Task: estimate the r2SCAN meta-GGA result for CdCoRuV in P4mm, no. 99.
Answer: elastic constant C33 200.9 GPa, elastic constant C44 87.06 GPa, Poisson's ratio (Hill average) 0.316, longitudinal speed of sound in a polycrystal 5.423 km/s, transverse speed of sound in a polycrystal 2.812 km/s and elastic Debye temperature 388.9 K

Task: estimate the r2SCAN meta-GGA result for Sc4AgNi2Hg in R-3m.
Answer: elastic constant C33 151.6 GPa, elastic constant C44 34.09 GPa, Poisson's ratio (Hill average) 0.345, longitudinal speed of sound in a polycrystal 4.628 km/s, transverse speed of sound in a polycrystal 2.252 km/s and elastic Debye temperature 286.4 K

Q: What does DFT (PBEsol) give for C₂InPbSc₄ in P-6m2, no. 187?
A: The elastic constant C33 is 173.7 GPa, the elastic constant C44 is 49.27 GPa, the Poisson's ratio (Hill average) is 0.236, the longitudinal speed of sound in a polycrystal is 5.343 km/s, the transverse speed of sound in a polycrystal is 3.140 km/s and the elastic Debye temperature is 394.1 K.

Q: What does DFT (PBEsol) give for As₄Ga₇Sb₃ in R3, no. 146?
A: The elastic constant C33 is 123.5 GPa, the elastic constant C44 is 32.94 GPa, the Poisson's ratio (Hill average) is 0.246, the Vickers hardness (empirical estimate) is 5.583 GPa, the longitudinal speed of sound in a polycrystal is 4.484 km/s and the transverse speed of sound in a polycrystal is 2.601 km/s.

Q: What does rVV10 give for Sc₂SeTe₂ in R-3m, no. 166?
A: The elastic constant C33 is 49.96 GPa, the elastic constant C44 is 14.18 GPa and the Poisson's ratio (Hill average) is 0.243.

Task: estimate the r2SCAN meta-GGA result for AlCuNi in P3m1, no. 156.
Answer: elastic constant C33 284.3 GPa, elastic constant C44 64.08 GPa, Poisson's ratio (Hill average) 0.312, longitudinal speed of sound in a polycrystal 5.859 km/s, transverse speed of sound in a polycrystal 3.061 km/s and elastic Debye temperature 441.9 K

Q: What does r2SCAN meta-GGA give for CuIr₃Si₄Zr₂ in P-4m2, no. 115?
A: The elastic constant C33 is 249.6 GPa, the elastic constant C44 is 71.58 GPa, the Poisson's ratio (Hill average) is 0.396, the longitudinal speed of sound in a polycrystal is 5.111 km/s, the transverse speed of sound in a polycrystal is 2.125 km/s and the elastic Debye temperature is 287.0 K.

Task: estimate the HSEsol result for AlRh₄Sc₂Tl in P4/mmm, no. 123.
Answer: elastic constant C33 286.5 GPa, elastic constant C44 105.7 GPa, Poisson's ratio (Hill average) 0.280, longitudinal speed of sound in a polycrystal 5.600 km/s, transverse speed of sound in a polycrystal 3.094 km/s and elastic Debye temperature 413.5 K

Task: estimate the DFT (PBEsol) result for Ti4PdCu in P4/mmm (on the lattice of Zr4PdCu).
Answer: elastic constant C33 56.14 GPa, elastic constant C44 43.63 GPa, Poisson's ratio (Hill average) 0.204, longitudinal speed of sound in a polycrystal 4.061 km/s, transverse speed of sound in a polycrystal 2.476 km/s and elastic Debye temperature 304.9 K

Q: What does r2SCAN meta-GGA give for CoSbSr in P6₃/mmc, no. 194 (remark: doubtful: the run may have ended in a false, metastable or unconverged electronic or spin state)?
A: The elastic constant C33 is 77.84 GPa and the elastic constant C44 is 28.30 GPa.

Task: estimate the DFT (PBEsol) result for C₂GaPbSc₄ in P-6m2, no. 187.
Answer: elastic constant C33 185.9 GPa, elastic constant C44 52.95 GPa, Poisson's ratio (Hill average) 0.225, longitudinal speed of sound in a polycrystal 5.622 km/s, transverse speed of sound in a polycrystal 3.350 km/s and elastic Debye temperature 424.9 K

Task: estimate the r2SCAN meta-GGA result for Mg3Cd3S4Se2 in P3m1.
Answer: elastic constant C33 89.59 GPa, elastic constant C44 15.58 GPa, Poisson's ratio (Hill average) 0.359, longitudinal speed of sound in a polycrystal 4.586 km/s, transverse speed of sound in a polycrystal 2.152 km/s and elastic Debye temperature 246.1 K

Task: estimate the DFT (PBEsol) result for Se₄Ta₅ in I4/m, no. 87.
Answer: elastic constant C33 251.8 GPa, elastic constant C44 84.36 GPa, Poisson's ratio (Hill average) 0.313, longitudinal speed of sound in a polycrystal 4.287 km/s, transverse speed of sound in a polycrystal 2.237 km/s and elastic Debye temperature 283.8 K

Task: estimate the DFT (PBEsol) result for LaAgPb in P63mc.
Answer: elastic constant C33 87.91 GPa, elastic constant C44 44.46 GPa, Poisson's ratio (Hill average) 0.267, longitudinal speed of sound in a polycrystal 3.482 km/s, transverse speed of sound in a polycrystal 1.963 km/s and elastic Debye temperature 218.2 K

Task: estimate the r2SCAN meta-GGA result for Al₃As₇Ga₃In in R3m, no. 160.
Answer: elastic constant C33 147.5 GPa, elastic constant C44 37.58 GPa, Poisson's ratio (Hill average) 0.249, Vickers hardness (empirical estimate) 6.457 GPa, longitudinal speed of sound in a polycrystal 5.235 km/s and transverse speed of sound in a polycrystal 3.025 km/s

Task: estimate the HSE06 hybrid DFT result for C₂N₂Nb₃V in P3m1, no. 156.
Answer: elastic constant C33 845.1 GPa, elastic constant C44 120.7 GPa, Poisson's ratio (Hill average) 0.271, longitudinal speed of sound in a polycrystal 8.477 km/s, transverse speed of sound in a polycrystal 4.752 km/s and elastic Debye temperature 720.3 K

Q: What does DFT-LDA give for CsMg4PAs2 in P4/mmm?
A: The elastic constant C33 is 46.98 GPa, the elastic constant C44 is 15.22 GPa, the Poisson's ratio (Hill average) is 0.218, the longitudinal speed of sound in a polycrystal is 4.315 km/s, the transverse speed of sound in a polycrystal is 2.592 km/s and the elastic Debye temperature is 293.4 K.

Task: estimate the r2SCAN meta-GGA result for RhTi₂V₃ in R-3m, no. 166.
Answer: elastic constant C33 306.5 GPa, elastic constant C44 84.74 GPa, Poisson's ratio (Hill average) 0.325, longitudinal speed of sound in a polycrystal 6.560 km/s, transverse speed of sound in a polycrystal 3.343 km/s and elastic Debye temperature 454.5 K

Task: estimate the DFT (PBEsol) result for KYbS2 in P63/mmc.
Answer: elastic constant C33 86.62 GPa, elastic constant C44 28.14 GPa, Poisson's ratio (Hill average) 0.238, longitudinal speed of sound in a polycrystal 4.381 km/s, transverse speed of sound in a polycrystal 2.568 km/s and elastic Debye temperature 293.3 K

Task: estimate the r2SCAN meta-GGA result for C₄NV₄W in R-3m, no. 166.
Answer: elastic constant C33 580.2 GPa, elastic constant C44 199.3 GPa, Poisson's ratio (Hill average) 0.243, longitudinal speed of sound in a polycrystal 8.600 km/s, transverse speed of sound in a polycrystal 5.013 km/s and elastic Debye temperature 790.7 K

Q: What does r2SCAN meta-GGA give for Ag₄Sn in R-3m, no. 166?
A: The elastic constant C33 is 128.1 GPa, the elastic constant C44 is 18.10 GPa, the Poisson's ratio (Hill average) is 0.362, the longitudinal speed of sound in a polycrystal is 3.499 km/s, the transverse speed of sound in a polycrystal is 1.627 km/s and the elastic Debye temperature is 204.1 K.

Q: What does r2SCAN meta-GGA give for Ta4FeIr3 in I4/mmm?
A: The elastic constant C33 is 451.2 GPa, the elastic constant C44 is 107.3 GPa, the Poisson's ratio (Hill average) is 0.367, the longitudinal speed of sound in a polycrystal is 4.619 km/s, the transverse speed of sound in a polycrystal is 2.114 km/s and the elastic Debye temperature is 284.8 K.

Q: What does r2SCAN meta-GGA give for TiMo2Al2 in P4/mbm?
A: The elastic constant C33 is 314.3 GPa, the elastic constant C44 is 127.3 GPa, the Poisson's ratio (Hill average) is 0.233, the longitudinal speed of sound in a polycrystal is 7.222 km/s, the transverse speed of sound in a polycrystal is 4.263 km/s and the elastic Debye temperature is 564.4 K.

Task: estimate the r2SCAN meta-GGA result for BaHgSi in P6₃/mmc, no. 194.
Answer: elastic constant C33 65.03 GPa, elastic constant C44 28.26 GPa, Poisson's ratio (Hill average) 0.230, longitudinal speed of sound in a polycrystal 3.571 km/s, transverse speed of sound in a polycrystal 2.116 km/s and elastic Debye temperature 225.3 K